Simulation summary

| Compound | Symmetry | System | Theory | Remark | Result |
|---|---|---|---|---|---|
| intermetallic SrAg4Zn | P-6m2 | Pd dopant on an Ag site (8-fold site), site fraction 1/24 | r²SCAN | - | substitution energy -0.68 eV |
| Ba8Bi5Se | I-4 | neutral Bi vacancy (site 2 of 2), 28-atom cell, from the pure elements | r²SCAN | - | E_form 1.57 eV |
| intermetallic YSc4Pd5(1 0 1) | P4/mmm | d_slab = 6.5 Å | GGA-PBEsol | - | electronic density of states near the Fermi level (within about 0.2 eV) 0.806 states/eV per atom |
| TaCoNiSi3 (tantalum cobalt nickel silicide) | R3m | (11-20) surface, d_slab = 3.9 Å | GGA-PBEsol | - | work function Φ 4.56 eV |
| Pd5Te (palladium telluride) | C2/m | (1 1 0) surface, d_slab = 9.2 Å | HSE06 | - | electronic density of states near the Fermi level (within about 0.2 eV) 0.417 states/eV per atom |
| La2Ag2Al3 | C2/m | Si substituting for Al (5-fold site), 1 in 12 | r²SCAN+rVV10 | - | electronic density of states near the Fermi level (within about 0.4 eV) 0.557 states/eV per atom |
| EuAl2Ge2 (europium aluminum germanide) | P-3m1 | (11-20) surface, d_slab = 6.3 Å | HSE12 | doubtful: it includes the strain energy of another functional's geometry | surface energy per unit area 0.92 J m-2 |
| La3Fe2N3P2 | I4/mmm | (100) surface, 5.6 Å film | GGA-PBEsol | - | net spin moment 0.27 μB per atom |
| intermetallic Au4InSn2(0 1 0) | Pbam | d_slab = 5.2 Å | GGA-PBEsol | doubtful | electronic density of states near the Fermi level (within about 0.2 eV) 0.344 states/eV per atom |
| CaZnGe (calcium zinc germanide) | P-6m2 | (11-20) surface, d_slab = 6.3 Å | r²SCAN | doubtful: it includes the strain energy of another functional's geometry | surface energy per unit area 1.19 J m-2 |
| HfZrV2Se8 | C2/m | sheet, 1 layer | r²SCAN+D3(BJ) | - | net spin moment 0.19 μB per atom |
| TaNbMo5P7 (tantalum niobium molybdenum phosphide) | P3m1 | As dopant on a P site (site 2 of 7), site fraction 1/21 | r²SCAN+D3(BJ)-ATM+SOC | - | electronic density of states near the Fermi level (within about 0.4 eV) 0.418 states/eV per atom |
| LuSeO3F | P21/m | (010) surface, 13.8 Å film | PET-OMat-S (machine-learned potential) | - | surface energy per unit area 0.42 J m-2 |
| La2O3 (lanthanum oxide) | R-3c | (0001) surface, d_slab = 7.7 Å | r²SCAN | - | surface energy per unit area 1.07 J m-2 |
| U3Si (uranium silicide) | I4/mcm | (1 0 1) surface, d_slab = 9.7 Å | LDA | - | electronic density of states near the Fermi level (within about 0.2 eV) 2.804 states/eV per atom |
| MoSSe | - | 2D slab | HSE06 | - | calculated maximum bandgap in the neighbourhood of the Fermi energy 2.056 eV; calculated energy separation between the highest filled and lowest empty states 2.056 eV |
| Ga4In2Te3Se3 | Cm | 2D slab, 1-layer | MACE-MPA-0+D3(BJ) (machine-learned potential) | - | formation enthalpy -0.32 eV/atom |
| ordered Cs0.5K0.5HBr2 | I422 | - | r²SCAN | - | formation enthalpy -1.25 eV/atom |
| Co5Cu2 | P3m1 | - | HSE06 | - | electronic density of states near the Fermi level (within about 0.4 eV) 0.336 states/eV per atom; spin polarization near EF -37.73 %; largest atomic spin magnetic moment 2.091 μB |
| WMoS2Se2 | - | Cl substituting for S (next to 2 Mo and 1 W) in a sheet, 1 in 12 | vdW-DF-cx | doubtful | work function Φ 3.89 eV |
| Ru3RhAl4 | I4/mmm | (100) surface, 8.4 Å film | PET-OMAD-S (machine-learned potential) | - | surface energy per unit area 2.36 J m-2 |
| AlGaZnSe3Te | P1 | Sb dopant on a Te site, site fraction 1/5 | LDA | - | net μ_spin per cell 1 μB; largest atomic spin magnetic moment 0.672 μB |
| SrNiSn2Ge (strontium nickel tin germanide) | I4mm | neutral vacancy on the Sr sublattice, supercell size: 25 atoms | AM05 | - | electronic density of states near the Fermi level (within about 0.4 eV) 0.396 states/eV per atom |
| intermetallic CaPd6Cu6 | C2/m | neutral antisite Cu on the Pd sublattice (site 3 of 3), supercell size: 26 atoms | HSE03 | - | electronic density of states near the Fermi level (within about 0.4 eV) 0.241 states/eV per atom |